Computed values

Hf3Ir2RhAl3 [P-62m] by r2SCAN meta-GGA -> cell parameter a 7.179 Å, lattice parameter c 3.410 Å, density ρ 12.04 g cm⁻³, avg. NN distance rNN 2.644 Å, minimum nearest-neighbour distance 2.522 Å
Ca2In3 [Fdd2] by r2SCAN meta-GGA -> cell parameter a 10.94 Å, b-axis lattice constant 16.12 Å, lattice parameter c 6.420 Å
RbH2OF [Pnma], Cl substituting for F, 1 in 8 by r2SCAN meta-GGA -> cell parameter a 8.062 Å, b-axis lattice constant 4.256 Å, lattice parameter c 8.529 Å, mean distance between the dopant and its 2 nearest neighbours 2.097 Å, change in average atomic volume 5.928 %
Ta2CrSe4Te2 [P3m1], substitutional chlorine on the selenium site (Cl_Se) (site 4 of 4), 25% Cl by rVV10 (remark: not the ground state; doubtful) -> cell parameter a 3.462 Å, lattice parameter c 20.45 Å, mean distance between the dopant and its 3 nearest neighbours 2.588 Å, change in average atomic volume -2.430 %